Calculated properties

HgMg4SSe4 (space group R3m); SOGGA; orientationally averaged effective hole mass (harmonic average) 0.283 m0
NaScAg2Cl6 (space group R3), +1.5% biaxial strain parallel to (0001); HSE06+BSE; ground-state direct-exciton binding energy 1.173 eV; lowest dipole-allowed exciton energy 3.309 eV; refractive index n at 589 nm with electron-hole interaction 1.935
ScPdAg (space group I4mm); PBEsol; bulk modulus B 120 GPa
MgCdSe2 (space group P-4m2); r2SCAN; lattice parameter a 4.279 Å; c lattice constant 6.007 Å; density 4.449 g/cm^3; ⟨d_NN⟩ 2.594 Å; shortest Se–neighbor distance in the first coordination shell 2.573 Å; maximum first-shell bond length around selenium 2.656 Å
Nb3C2 (space group P4/mbm); r2SCAN; lattice parameter a 6.179 Å; c lattice constant 3.176 Å; density 8.290 g/cm^3; ⟨d_NN⟩ 2.316 Å; average distance between Nb and its 4 nearest neighbours 2.378 Å
PtAlSi (space group F-43m); PBEsol (remark: doubtful: two programs disagree under PBEsol); λ_e-ph 0.486
Bi2SeSTe (space group Cm); rVV10; volume per atom 30.8 Å^3/atom
Pt2CuAl (space group P4/mmm); EAM (force field) (remark: doubtful: it relaxed to a cell whose proportions differ from the given one's by over 8%; without LO-TO splitting); highest optical phonon frequency at Γ 300 cm^-1